{"formula": "Pd2IrSe6", "sg": "C2/m, #12", "xc": "r2SCAN+rVV10", "closest Ir–Se contact distance [Å]": 2.48, "closest Pd–Se contact distance [Å]": 2.51}
{"formula": "CuMn3Cr8S16", "sg": "R3m, #160", "xc": "r²SCAN", "closest Cu–S contact distance [Å]": 2.30, "closest Mn–S contact distance [Å]": 2.35, "closest Cr–S contact distance [Å]": 2.40}
{"formula": "Bi2Te7Cl8", "sg": "P-1, #2", "xc": "r2SCAN+rVV10", "closest Bi–Cl contact distance [Å]": 2.54, "Te–Te nearest-neighbor distance [Å]": 2.75}
{"formula": "Hf3TiSb2P2", "sg": "P3m1, #156", "xc": "r²SCAN", "closest Ti–P contact distance [Å]": 2.48, "closest Hf–P contact distance [Å]": 2.57, "closest Ti–Sb contact distance [Å]": 2.83, "closest Hf–Sb contact distance [Å]": 2.92}
{"formula": "Sr3Cu2FeO9", "sg": "P-3m1", "xc": "r²SCAN", "closest Fe–O contact distance [Å]": 1.85, "closest Cu–O contact distance [Å]": 1.90, "closest Sr–O contact distance [Å]": 2.69}
{"formula": "Ca5MoN5", "sg": "Pbcm, #57", "xc": "r²SCAN", "closest Mo–N contact distance [Å]": 1.86, "closest Ca–N contact distance [Å]": 2.37}
{"formula": "K3Pr2PmSe6", "sg": "C2/m", "xc": "r2SCAN+rVV10", "closest Pm–Se contact distance [Å]": 2.96, "closest Pr–Se contact distance [Å]": 2.99, "closest K–Se contact distance [Å]": 3.29}
{"formula": "Mg2Au6Zn", "sg": "P4_2/mnm, #136", "xc": "r²SCAN", "closest Au–Zn contact distance [Å]": 2.66, "closest Mg–Au contact distance [Å]": 2.77}
{"formula": "Ba3CoC4", "sg": "C2/m, #12", "xc": "r²SCAN", "C–C nearest-neighbor distance [Å]": 1.30, "closest Co–C contact distance [Å]": 1.82, "closest Ba–C contact distance [Å]": 2.91}
{"formula": "KCeUS4", "sg": "Imma", "xc": "r2SCAN+rVV10", "closest U–S contact distance [Å]": 2.70, "closest Ce–S contact distance [Å]": 2.86, "closest K–S contact distance [Å]": 2.98}
{"formula": "Zr5Zn2", "sg": "C2/c, #15", "xc": "r²SCAN", "closest Zr–Zn contact distance [Å]": 2.84}
{"formula": "Ca2Pd3Bi4", "sg": "I4/mmm", "xc": "r2SCAN+rVV10", "closest Pd–Bi contact distance [Å]": 2.64, "closest Ca–Pd contact distance [Å]": 3.16, "closest Ca–Bi contact distance [Å]": 3.33}
{"formula": "AuF", "sg": "Pnma, #62", "xc": "r2SCAN+rVV10", "closest Au–F contact distance [Å]": 2.14}
{"formula": "La2Ir4ZnSn3", "sg": "P-4m2, #115", "xc": "r²SCAN", "closest Ir–Sn contact distance [Å]": 2.61, "closest Ir–Zn contact distance [Å]": 2.63, "closest La–Ir contact distance [Å]": 3.35}
{"formula": "Mo3Mn8Si8", "sg": "Pnma, #62", "xc": "r²SCAN", "closest Mn–Si contact distance [Å]": 2.36, "Mn–Mn nearest-neighbor distance [Å]": 2.41, "closest Mo–Si contact distance [Å]": 2.48}
{"formula": "YRh2Si", "sg": "P6_3/mmc, #194", "xc": "r²SCAN", "closest Rh–Si contact distance [Å]": 2.39, "closest Y–Rh contact distance [Å]": 2.99, "closest Y–Si contact distance [Å]": 3.18}